First-principles data

SiGe₇ (P4̄3m), +1.6% biaxial strain parallel to (111) by PET-OMAD-S (machine-learned potential) → energy relative to the unstrained cell 5.340 meV/atom, mean in-plane stress, positive in tension 2.314 GPa
Pt₃PdTe₄ (Cm), -1% biaxial strain parallel to (010) by PBE+D3(BJ) → lattice constant a 13.08 Å, lattice constant b 4.017 Å, lattice constant c 6.801 Å, density 11.35 g/cm³, mean distance to the nearest neighbour 2.600 Å, shortest distance from Pd to its first shell of neighbours 2.606 Å
As3N5 (Imm2) by DFT-LDA → energy of formation 0.4 eV/atom
AgIrMoNb (Pmm2), in the unit cell of WMoIrAg by DFT-LDA → density of states within about 0.2 eV of the Fermi level 0.733 states/eV per atom, mean Fermi velocity 3.870 10⁵ m/s
PtCoGeSi (Pmm2) by DFT (PBE) → density of states within about 0.2 eV of the Fermi level 0.585 states/eV per atom, mean Fermi velocity 2.981 10⁵ m/s
ZrN (P63/mmc), -1.5% biaxial strain in the (0001) plane, other dimensions held by DFT-LDA → density of states within about 0.2 eV of the Fermi level 0.277 states/eV per atom
Sc₄C₃N (Pm3̄m) by MACE-MPA-0 (machine-learned potential) → lowest optical phonon at the zone centre (negative if imaginary) 144.5 cm⁻¹
H₂CdGeO₄ (Pm), biaxially strained by +1% in the (001) plane, cell otherwise fixed by DFT (PBEsol) → mean electron mass 0.25 m_e